monoclinic HfO2 [P21/c], Nb on Hf's site next to S on O's site, charge -1, spin 1, on the O site with 3 Hf at a mean 2.08 Å, about C1 symmetry, nucleus: Nb with 6 O at 2.16 to 2.25 Å and 1 S at 2.34 Å, part of the defect and with the most spin
functional: PBEsol on HSE06 geometries
remark: transition-metal guests' couplings missed their lab check; much of the isotropic part may be the PAW potential's error; the PAW potential put a test molecule's isotropic part far off; the orbital term is left out, and may be large
isotropic hyperfine parameter a(⁹³Nb): -122 MHz